First-principles data

According to PET-OMAD-S (machine-learned potential), ordered Hf$_{0.5}$Ti$_{2.5}$Rh$_{4}$In [P2/m] (remark: doubtful: the cell and its end members may not have kept one structure) has an E$_{mix}$ (ref. Hf$_{3}$Rh$_{4}$In and Ti$_{3}$Rh$_{4}$In, both R$\bar{3}$m) of 4.076 meV per atom.
At the rev-vdW-DF2 level, NbSn$_{2}$S$_{5}$Se [P1] shows an average DOS within approximately ±0.4 eV of the Fermi level of 0.262 states/eV per atom.
According to PBEsol, Re substituting for Cr (12-fold site) in Cr23C6 [Fm-3m] (1 in 23) has a substitution energy of 0.6 eV.
According to PBEsol, Ge substituting for Sb in TiPd2Sb [P4/mmm] (1 in 8) has an average DOS within approximately ±0.4 eV of the Fermi level of 0.744 states/eV per atom.
According to r²SCAN+rVV10+SOC, a lanthanum atom occupying a tungsten lattice site in δ-tungsten mononitride (12.5% La) has an average DOS within approximately ±0.4 eV of the Fermi level of 0.416 states/eV per atom.
At the r2SCAN level, TaCo$_{2}$In(110) surface [Fm$\bar{3}$m] (8.6 Å film) shows a magnetic moment of 0.4 μB/atom.
According to HSE06, Fe substituting for Al in L12 TiAl3 [Pm-3m] (1 in 24) (remark: doubtful) has a total magnetic moment per cell of 2.549 μB.
According to r2SCAN, Ti$_{2}$Pt$_{2}$InBi(110) surface [I$\bar{4}$2d] (6.6 Å film) has an electron work function of 4.2 eV.